Simulation summary

formula & space group & case & method & remark & result & experimental value \\
\hline
Nb2MoAl & Fm-3m & - & DFT-PBEsol & - & ρ 7.805 g/cm3; average nearest-neighbour interatomic distance 2.773 angstrom; cell length a 6.405 angstrom; mean distance between the aluminum site and the 8 closest atoms 2.773 angstrom & - \\
CsNbCl3 & P63/mmc & - & PBEsol+SOC & doubtful: a missing or small moment may come from starting with too little spin, or none & density of electronic states g(E) within roughly 0.2 eV on either side of the Fermi level 0.385 states/eV per atom & - \\
Ni7Sn & P-6m2 & - & AM05 & - & magnetization M 0.29 μ_B/atom & - \\
Cs2Zn2SbP & Pmmn & - & DFT-HSE06 & - & computed band gap 0.84 eV & - \\
HgMn3S2Te2 & R3m & - & MACE-MPA-0 (machine-learned potential) & - & average volume per atom 28.4 Å^3/atom & - \\
Cd4Sn3S7 & Imm2 & - & DFT-r2SCAN & - & average volume per atom 22.2 Å^3/atom & - \\
Ca5Bi2OSe & P4/mmm & - & MACE-MPA-0 (machine-learned potential) & - & bulk modulus B0 39 GPa & - \\
C6H6In2Cl2Se4 & P-1 & at 1 GPa & rVV10 & - & computed band gap 2.60 eV & - \\
FeCoF6 & R-3 & - & r2SCAN+rVV10 & - & maximum local spin moment 4.075 Bohr magnetons & - \\
Fe5Pt4Ni & P4/mmm & -0.75% uniaxial strain along [001] & DFT-HSE06 & - & density of electronic states g(E) within roughly 0.2 eV on either side of the Fermi level 0.357 states/eV per atom; spin polarization near the Fermi level -44.27 %; maximum local spin moment 3.523 Bohr magnetons; uniaxial stress (tension positive) -1.496 GPa & - \\
BaCa2NP & P4/mmm & at 6 GPa & DFT-r2SCAN & - & average volume per atom 22.6 Å^3/atom & - \\
Pt2ZrS3Te3 & P3m1 & - & r2SCAN+rVV10 & - & average volume per atom 23.9 Å^3/atom & - \\
Cu3VS4 & I-42m & - & PET-OMAD-S (machine-learned potential) & - & bulk modulus B0 94 GPa & - \\
Li3PdGa2Al3 & P-62m & - & DFT-HSE06 & - & modulus of rigidity (Hill average) 36.05 GPa; isotropic Young's modulus in the Voigt–Reuss–Hill (VRH) scheme 92.32 GPa; C11 146.2 GPa; C12 41.87 GPa; C13 34.88 GPa; C33 119.3 GPa & - \\
HfTiMn2Cu8Ga4 & I4/mmm & - & DFT-PBEsol & - & density of electronic states g(E) within roughly 0.4 eV on either side of the Fermi level 0.364 states/eV per atom; spin polarization near the Fermi level 6.85 %; maximum local spin moment 3.500 Bohr magnetons & - \\
TaTiMn4B2 & Amm2 & - & DFT-PBEsol & - & cell length a 6.598 angstrom; b-axis lattice constant 2.924 angstrom; c 8.725 angstrom; ρ 9.276 g/cm3; average nearest-neighbour interatomic distance 2.157 angstrom; shortest bond length from B to its first coordination sphere 2.084 angstrom & - \\
Zr5Se4 & I4/m & - & DFT-PBEsol & - & density of electronic states g(E) within roughly 0.2 eV on either side of the Fermi level 0.644 states/eV per atom; modulus of rigidity (Hill average) 39.69 GPa; isotropic Young's modulus in the Voigt–Reuss–Hill (VRH) scheme 102.9 GPa; C11 120.1 GPa; C12 62.26 GPa; C13 60.32 GPa & - \\
V4CrFe3 & P4/mmm & - & WC & - & magnetization M 0.17 μ_B/atom & - \\
Ge & P43212 & +1% biaxial strain in the (001) plane, other dimensions held & r2SCAN+rVV10 & - & reciprocal of the direction-averaged inverse hole effective mass 0.296 mₑ; strain energy Es 2.449 meV per atom; ⟨σ∥⟩ (tension positive) 1.859 GPa & unstrained Ge (Fd-3m): hole mass 0.28 m_e (298 K) \\
PtCo4Pd & P3m1 & - & OFR2 & - & magnetization M 1.28 μ_B/atom & - \\
Fe5Ge2 & C2/m & spins ferromagnetic & vdW-DF-cx & - & magnetization M 1.66 μ_B/atom & - \\
HfMoNb & I4mm & - & RPA@r2SCAN & - & energy relative to the P4/nmm phase -3.14 meV per atom & - \\
NiMoH6 & R-3m & - & DFT-r2SCAN & - & density of electronic states g(E) within roughly 0.2 eV on either side of the Fermi level 0.326 states/eV per atom; modulus of rigidity (Hill average) 54.11 GPa; isotropic Young's modulus in the Voigt–Reuss–Hill (VRH) scheme 145.6 GPa; Poisson's ratio (Voigt–Reuss–Hill average) 0.346; polycrystalline longitudinal sound velocity 6.261 km/s; vt (polycrystal) 3.040 km/s & - \\
CuAgSb2O4 & P1 & - & DFT-HSE06 & - & computed band gap 2.65 eV & - \\
Be8HfSc3 & Fmmm & - & DFT-r2SCAN & - & E_f -0.09 eV atom⁻¹ & - \\
Rb4BeAsP & Cm & - & DFT-HSE06 & - & E_f -0.42 eV atom⁻¹ & - \\
Co2ZrSi2 & I4/mmm & +3% biaxial strain in the (100) plane, other dimensions held & DFT-PBEsol & - & density of electronic states g(E) within roughly 0.2 eV on either side of the Fermi level 0.563 states/eV per atom; strain energy Es 31.73 meV per atom; ⟨σ∥⟩ (tension positive) 12.10 GPa & - \\
C26H20N2O4Se4 & C2/c & - & rVV10 & - & ρ 1.983 g/cm3; average nearest-neighbour interatomic distance 1.234 angstrom; cell length a 7.266 angstrom; b-axis lattice constant 7.815 angstrom; c 43.66 angstrom; ∠(a, c) of the conventional cell 90.13 degrees & - \\
K3MgZn2Sb3O12 & C2 & - & SevenNet-l3i5 (machine-learned potential) & - & wavenumber of the lowest-lying optical phonon at the Brillouin zone centre (negative if imaginary) 37.59 cm-1 & - \\
GaAlBAs3 & Cm & - & GW (G0W0@r2SCAN) & - & computed minimum direct band gap 1.781 eV & - \\
MgPb2Sn2Te5 & R3m & - & DFT-HSE06 & - & computed band gap 0.70 eV & - \\
C2H12N12O4 & C2/c & at 2 GPa & r2SCAN+D4 & - & effective mass of electrons 7.01 mₑ & - \\